[r2SCAN meta-GGA] hafnium tantalum copper germanide (HfTaCu₂Ge₄) (P4mm): ⟨q_Bader⟩(Hf) = 1.55 e, ⟨q_Bader⟩(Ta) = 1.17 e, ⟨q_Bader⟩(Cu) = -0.11 e, ⟨q_Bader⟩(Ge) = -0.62 e
[r2SCAN meta-GGA] Mg3Ag6Ga2 (C2/m): ⟨q_Bader⟩(Mg) = 1.53 e, ⟨q_Bader⟩(Ag) = -0.68 e, ⟨q_Bader⟩(Ga) = -0.25 e
[r2SCAN meta-GGA] barium chromium uranium sulfide (Ba₂CrUS₆) (C2/m): effective mass of holes in the b direction = 2.2 mₑ, c-axis hole effective mass = 2.5 mₑ
[r2SCAN meta-GGA] platinum indium hydride (Pt₆In₂H) (Fm3̄m): calculated band gap including spin-orbit coupling = 0.00 eV
[r²SCAN+rVV10 shifted to the HSE06 gap] C7H12O10PbS (P-1): direct absorption onset at α = 1 μm⁻¹ = 4.49 eV, calculated E_onset − E_g = 0.17 eV, direct absorption onset at α = 10 μm⁻¹ = 4.58 eV, α at 589 nm (direct transitions only) = 0.00 per μm, ideal PCE at 0.5 μm absorber thickness (direct transitions only) = 0.0 %
[r2SCAN meta-GGA] Eu(HF)(BF4)2F (P21/m): ⟨q_Bader⟩(Eu) = 2.42 e, ⟨q_Bader⟩(B) = 2.53 e, ⟨q_Bader⟩(H) = 0.77 e, ⟨q_Bader⟩(F) = -0.82 e
[r²SCAN+rVV10] Sr₂InSbS₅ (Cmc2₁): size of the Sb NMR quadrupolar coupling C_Q = 195 MHz, highest nuclear quadrupole resonance frequency of antimony = 58.3 MHz
[r²SCAN shifted to the HSE06 gap] ullmannite-type BiIrSe: long-wavelength index of refraction = 4.31, electronic dielectric constant = 18.6, refractive index at a wavelength of 589 nm = 6.37, direct absorption onset at α = 1 μm⁻¹ = 1.61 eV, calculated E_onset − E_g = 0.43 eV, direct absorption onset at α = 10 μm⁻¹ = 1.66 eV